Simulation summary

compound & system & functional & reacting C-H distance at the transition state [Å] & reacting H-Ru distance at the transition state [Å] & reacting C-Ru distance at the transition state [Å] \\
\hline
bare Ru(0001) & reaction HfCp(NMe2)3 → C11H22HfN3* + H* (by C-H scission; HfCp(NMe2)3 = (cyclopentadienyl)tris(dimethylamido)hafnium) at a full inhibitor layer of trimethylamine (bound by NMe3 → C3H8N* + ½ H2; 3.2 per nm²), less one molecule per cell,, 1.57 nm² cell & r2SCAN+rVV10 & 1.57 & 1.70 & 2.40 \\